First-principles data

Within ωB97X-D3(BJ), the reactant complex of the gas-phase ligand exchange ScCp2Cl + AlCl3 → ScCpCl2 + AlCpCl2 (in the singlet electronic state) is found to have an entropy difference ΔS vs. free reactants (298 K, 1 bar) of -198.3 J/(mol K), a Cl–Al bond length (additional bond between the reactants) of 2.20 Å, a Mayer bond order for the additional inter-reactant Cl-Al bond of 0.78 and a net Hirshfeld charge on the first reactant moiety of 0.18 e.
Within ωB97X-D3(BJ), the pre-reactive complex in the gas-phase insertion reaction of MoF$_{5}$ with SiF$_{2}$ to give Mo(SiF$_{3}$)F$_{4}$ (2S+1 = 2) is found to have an entropy difference ΔS vs. free reactants (298 K, 1 bar) of -175.3 J/(mol K), a Mo–F bond length (additional bond between the reactants) of 2.08 Å, a Mayer bond order for the additional inter-reactant Mo-F bond of 0.40, a net Hirshfeld charge on the first reactant moiety of 0.07 e and an excess of spin-up over spin-down electrons on the first reactant's atoms of 0.97.
Within ωB97X-D3(BJ), the reactant complex of the gas-phase ligand exchange Nb(CH3)3F2 + Al(CH3)3 → Nb(CH3)4F + Al(CH3)2F (singlet) is found to have an entropy difference ΔS vs. free reactants (298 K, 1 bar) of -164.0 J/(mol K) and a net Hirshfeld charge on the first reactant moiety of 0.27 e.
the gas-phase adduct of AlH(CH$_{3}$)$_{2}$ with CH$_{3}$SH preceding protonolysis to AlH(CH$_{3}$S)(CH$_{3}$) and CH$_{4}$ (in the singlet electronic state) was studied in ωB97X-D3(BJ), where its entropy difference ΔS vs. free reactants (298 K, 1 bar) equals -154.7 J/(mol K) and its net Hirshfeld charge on the first reactant moiety equals -0.30 e.